Calculated properties

formula; case; method; remark; energy of mixing from BiI3 and SbI3 as such sheets [meV/atom]
BiSbI6; free-standing 2D crystal; PET-OMat-S (machine-learned potential); doubtful: the cell and its end members may not have kept one structure; 0.407